DFT results

According to HSE06 hybrid DFT, Al3Ga4N7 (R3m, rhombohedral) has an electron band mass of 0.35 m_0. According to SG4, Cs2Cu2Te4Zr (P1, triclinic) has an electron band mass of 1.55 m_0. According to DFT (PBEsol), MgCdMo2O8 (P2) has an electron band mass of 1.77 m_0. At the WC level, Co5Sb5V4 (I-4, tetragonal) (+2% (100) biaxial strain) (remark: doubtful) shows an electron band mass of 1.05 m_0. According to revTPSS, BaCaNbO6Sc (R3, rhombohedral) (remark: doubtful) has an electron band mass of 1.47 m_0. According to r2SCAN meta-GGA, C14H10N4O4 (P-1) (-2.4% uniaxial strain along [100]) has an electron band mass of 3.31 m_0. According to DFT (PBEsol), Mg2Pb5S5Se2 (Cm, monoclinic) has an electron band mass of 0.23 m_0. According to DFT (PBEsol), CoOP (P213, cubic) has an electron band mass of 1.72 m_0. At the WC level, Cd2PbSe2Te (P3m1, trigonal) (in the Cd2HgSe2Te lattice) shows an electron band mass of 0.40 m_0. According to DFT (PBEsol), GaAl4AsSb4 (Imm2) (at 3 GPa) has an electron band mass of 0.12 m_0. According to r²SCAN+D3(BJ), Cl2GeY2 (R-3m, rhombohedral) has an electron band mass of 0.33 m_0. At the MGGAC level, HfLiRhSn (F-43m, cubic) (remark: doubtful) shows an electron band mass of 2.56 m_0. At the r2SCAN meta-GGA level, S2SeTe3Zn6 (P3m1, trigonal) shows an electron band mass of 0.15 m_0. At the DFT (PBEsol) level, wurtzite-kesterite copper zinc silicon sulfide (-1.5% strain along the [100] axis, no transverse cell relaxation) shows an electron band mass of 0.21 m_0. At the DFT (PBEsol) level, Ba2ZnO3 (Immm) (+2% uniaxial strain along [100], other dimensions held) shows an electron band mass of 0.59 m_0. At the DFT-LDA level, GeNO2Sc (Imma, orthorhombic) (in the ScTiNO2 lattice) shows an electron band mass of 1.03 m_0.